Calculated properties

When the (11-20) surface of InGaNAs in R3m (3.8 Å film) is calculated with WC, the IP is 5.32 eV.
When the (11-20) facet of rhombohedral KYS2 in R-3m (slab thickness = 10.1 Å) is calculated with HSE06@PBE, the IP is 5.14 eV.
We ran PBE+D3(BJ) on an ultrathin sheet of monoclinic gallium telluride (2-layer slab) and found that its IP is 4.91 eV. When GaTe (C2/m) is measured, the ionisation energy is 4.95 eV.
We ran LAK on the (11-20) surface of Pb2SeTe in R-3m (6.7 Å film) and found that its IP is 4.41 eV.
When the (11-20) surface of GeSi3 in R3m (9.7 Å film, hydrogen-capped) is calculated with LDA, the IP is 4.71 eV.
When the (110) facet of tetragonal Ca3BN3 in P4/mmm (slab thickness = 5.0 Å) is calculated with PBE, the IP is 2.44 eV.
We ran PBE+D3 on the (11-20) facet of AlN (aluminum nitride) (slab thickness = 9.4 Å) and found that its IP is 5.79 eV. Measurements on AlN (P63mc) find an ionisation energy of 9.5 eV (air-exposed epitaxial film, unchanged after sputter and anneal, synchrotron ARUPS).
We ran PBEsol on the (010) facet of monoclinic In2AlP2As in Cm (slab thickness = 8.2 Å) and found that its IP is 5.29 eV.